{"compound": "Si(100)(2×1) with two H atoms per dimer (one on each Si)", "system": "etch step (*Si)2(*SiH)SiH + NF2(g) → (*Si)2(*SiH)Si• + NHF2(g) (NF2• taking H), computational cell spanning 1.18 nm² in the surface plane", "method": "HSE06-D3(BJ)//r²SCAN+rVV10", "remark": "this method missed its lab check on barriers; semilocal DFT tends to lower or remove radicals' barriers", "E_a (from the adsorbed state) [eV]": 0.50, "transition-state energy relative to the separated reactants [eV]": 0.40, "reverse activation barrier with respect to the adsorbed final state [eV]": 0.46, "overall reaction barrier, taken as the greatest climb from any state to a later one on the energy profile including desorption [eV]": 0.50}
{"compound": "amorphous SiO2 with 4.1 OH per nm²", "system": "reaction O-H* + HfCp(NMe2)3 → O-Hf(NMe2)3* + CpH (HfCp(NMe2)3 = (cyclopentadienyl)tris(dimethylamido)hafnium), 1.45 nm² cell", "method": "r²SCAN+rVV10", "remark": "this method missed its lab check on barriers; a lower path may exist; one patch of a glass that a learned potential made; the slab has a lower form", "activation barrier relative to the adsorbed state [eV]": 1.40, "transition-state energy relative to the separated reactants [eV]": 0.10}
{"compound": "dimerized Si₀.₅Ge₀.₅(100)-(2×1) with all dimer atoms singly capped by hydrogen", "system": "etch step (*Ge)(*GeH)(*Si)SiF + HF(g) → (*GeH)(*Si)SiF2 + *GeH (HF breaking the Si-Ge back bond), initial coordination shell of Si: F at 1.61 Å, Si at 2.36 Å, two Ge at 2.39 and 2.46 Å, rupture of the 2.39 Å bond, supercell area 1.22 nm²", "method": "rev-vdW-DF2//r²SCAN+rVV10", "remark": "r2SCAN+rVV10 missed its lab check on barriers; one random arrangement of the alloy", "E_a (from the adsorbed state) [eV]": 1.39, "transition-state energy relative to the separated reactants [eV]": 1.04, "reverse barrier [eV]": 1.58}
{"compound": "otherwise H-covered 2×1 Ge(001) under an in-plane strain of −3.0%", "system": "reaction Cl* + H* → HCl(g) (recombinative desorption) at neighbouring atoms of two dimers in one row (Ge-Cl and Ge-H), cell cross-section 2.41 nm² parallel to the surface", "method": "HSE06-D3(BJ)//r²SCAN+rVV10", "remark": "r2SCAN+rVV10 missed its lab check on barriers; a lower path may exist; the saddle may be that of another motion", "reaction barrier [eV]": 2.01, "E_b,rev referenced to the adsorbed products [eV]": 0.01, "energetic span of the reaction path, desorption included (largest rise from any state to a later one) [eV]": 2.35}
{"compound": "clean TiN (100) facet", "system": "reaction [C4H10O3P]* + Ru(PhEt)(Et-chd) → [C4H10O3P]Ru(PhEt)* + Et-chd (Ru(PhEt)(Et-chd) = (1-ethyl-1,4-cyclohexadiene)(ethylbenzene)ruthenium) at a full inhibitor layer of butylphosphonic acid (bound by BuPO3H2 → PC4H10O3* + ½ H2; 5.6 per nm²), cell footprint 1.78 nm²", "method": "optB88-vdW//r²SCAN+rVV10", "remark": "not checked against measurements; from a constrained structure, not a true saddle; its electronic state is in doubt", "activation barrier relative to the adsorbed state [eV]": 8.95}